rev-vdW-DF2 gives (CH3)2NNH2(ad) on a Mo(110) slab preloaded with 2.3 C5H4Et groups per nm² (surface cell area 1.75 nm²) (remark: this method missed its lab check on clean surfaces; the clean surface's cell may differ in width) a change in adsorption energy relative to the clean surface (positive = weaker binding) of 0.91 eV.